First-principles data

Q: What does r²SCAN+SOC give for HfNb4N5 (100) (space group I4/m) (3.5 Å thick layer)?
A: The E_surf is 1.73 J/m^2.

Task: estimate the hybrid DFT (HSE06) result for a neutral Cu self-interstitial (Cu(i)) in ZrCuGa (space group P-6m2) (36-atom supercell).
Answer: density of states within about 0.4 eV of the Fermi energy 0.303 states/eV per atom

Q: What does DFT (PBEsol) give for MgHg2SeTe2 (010) (space group Cm) (4.5 Å thick layer)?
A: The ionization potential (IP) is 5.43 eV.

Task: estimate the DFT-LDA result for a Ge-on-Sb substitution (Ge(Sb)) in ordered GaAs0.6Sb0.4 (space group Cm) (1-in-6 replacement) (remark: doubtful: it includes the strain energy of another functional's geometry).
Answer: substitution energy E_sub 0.40 eV

Task: estimate the rMS-RPBEl result for a neutral S self-interstitial (S(i)) in Sc4PSe2S (space group P2/m) (32-atom supercell).
Answer: density of states within about 0.4 eV of the Fermi energy 0.400 states/eV per atom

Task: estimate the DFT (PBEsol) result for a neutral Ni vacancy (next to 6 Co, 2 Ni and 4 Ru) in Ru2Co3Ni2 (space group Cm) (28-atom cell).
Answer: mean outward relaxation of the nearest neighbours around the defect -0.029 Å and largest atomic shift in the host crystal 0.064 Å

Q: What does r²SCAN+D3(BJ)-ATM+SOC give for the (101) surface of Hf5PtZn4 (space group P4/mmm) (6.5 Å film) (remark: doubtful: it includes the strain energy of another functional's geometry)?
A: The E_surf is 2.15 J/m^2.

Q: What does hybrid DFT (HSE06) give for a Pt-on-Ni substitution (Pt(Ni)) in Y12Ni6Sn (space group Im-3) (1-in-12 replacement)?
A: The density of states within about 0.4 eV of the Fermi energy is 0.643 states/eV per atom.

Task: estimate the PBEsol+DMFT result for LiMnF4 (010) (space group P2_1/c) (7.0 Å thick layer).
Answer: theoretical band gap 3.11 eV

Task: estimate the r²SCAN+SOC result for LaRh2P2 (100) (space group P4/nmm) (10.4 Å thick layer).
Answer: density of states within about 0.2 eV of the Fermi energy 0.375 states/eV per atom

Q: What does DFT (PBEsol) give for Ga2Si2O7 (space group C2/m)?
A: The electron band mass is 0.37 mₑ.

Q: What does OFR2 give for Mg2YAg (space group F-43m)?
A: The density of states within about 0.2 eV of the Fermi energy is 0.590 states/eV per atom and the average vF is 4.395 10⁵ m/s.